At the mBEEF level, A15 Mo3Ir (+1% uniaxial strain along [111]) shows a density of states within about 0.2 eV of the Fermi level of 1.027 states/eV per atom, an energy relative to the unstrained cell of 1.158 meV/atom and a uniaxial stress, positive in tension of 2.643 GPa. At the PBEsol+SOC level, orthorhombic NbRuIrCo intermetallic (space group Pmmm) shows a density of states within about 0.2 eV of the Fermi level of 0.872 states/eV per atom and a mean Fermi velocity of 3.909 10⁵ m/s. At the r2SCAN meta-GGA level, tetragonal YZn2Ga2 intermetallic (space group I4/mmm) (at 1.5 GPa) shows a density of states within about 0.2 eV of the Fermi level of 0.234 states/eV per atom. According to GFN1-xTB (tight binding), trigonal Si3C (space group P3m1) (at 15 GPa) has a density of states within about 0.2 eV of the Fermi level of 0.184 states/eV per atom and a mean Fermi velocity of 2.878 10⁵ m/s. According to GAM, hexagonal strontium nickel germanide SrNi2Ge (space group P6_3/mmc) has a density of states within about 0.2 eV of the Fermi level of 0.699 states/eV per atom. At the r2SCAN meta-GGA level, cubic Mn3Fe intermetallic (space group Pm-3m) shows a density of states within about 0.2 eV of the Fermi level of 1.417 states/eV per atom, a mean Fermi velocity of 3.168 10⁵ m/s, a shear modulus (Hill average) of 150.8 GPa, a Young's modulus (Hill average) of 389.6 GPa, an elastic constant C11 of 433.7 GPa and an elastic constant C12 of 249.9 GPa. According to DFT (PBEsol), tetragonal titanium nitride Ti4N5 (space group I4/m) has a density of states within about 0.2 eV of the Fermi level of 0.215 states/eV per atom. According to MGGAC, trigonal Ti2S3Te (space group P3m1) has a density of states within about 0.2 eV of the Fermi level of 0.312 states/eV per atom. At the PBEsol+SOC level, cubic LiRh2Mg intermetallic (space group Fm-3m) shows a density of states within about 0.2 eV of the Fermi level of 1.082 states/eV per atom and a mean Fermi velocity of 3.648 10⁵ m/s. At the GAM level, hexagonal LaIrPt intermetallic (space group P-6m2) (on the lattice of LaIrNi) shows a density of states within about 0.2 eV of the Fermi level of 0.391 states/eV per atom and a mean Fermi velocity of 1.932 10⁵ m/s. At the DFT (PBEsol) level, AgMn2GaTe4 (space group I-42m) (on the lattice of AgZn2GaTe4) shows a density of states within about 0.2 eV of the Fermi level of 0.243 states/eV per atom, a spin polarisation near the Fermi level of -16.90 % and a largest spin moment on one atom of 4.220 μB. At the DFT-LDA level, tetragonal CdAgCu intermetallic (space group I4mm) shows a density of states within about 0.2 eV of the Fermi level of 0.261 states/eV per atom. According to r²SCAN+rVV10, orthorhombic tin cadmium oxide Sn3CdO4 (space group Amm2) has a density of states within about 0.2 eV of the Fermi level of 0.033 states/eV per atom. At the vdW-DF-C09 level, rhombohedral lanthanum orthoferrite (+2.4% biaxial strain in the (0001) plane) shows a density of states within about 0.2 eV of the Fermi level of 0.584 states/eV per atom, a spin polarisation near the Fermi level of -51.29 % and a largest spin moment on one atom of 3.226 μB. Experimentally, unstrained LaFeO3 (orthorhombic perovskite, Pnma) has an ordered moment of 4.4 μB (for Fe, neutron diffraction). According to r2SCAN meta-GGA, NbPt2 (space group Immm) (+1% uniaxial strain along [010]) has a density of states within about 0.2 eV of the Fermi level of 0.518 states/eV per atom, a mean Fermi velocity of 6.520 10⁵ m/s, an energy relative to the unstrained cell of 1.047 meV/atom and a uniaxial stress, positive in tension of 2.119 GPa. According to r2SCAN meta-GGA, tetragonal ZrTiCo2Cu2In2 (space group P-4m2) (-0.8% biaxial strain in the (110) plane) has a density of states within about 0.2 eV of the Fermi level of 0.876 states/eV per atom, an energy relative to the unstrained cell of 1.030 meV/atom and a mean in-plane stress, positive in tension of -1.319 GPa.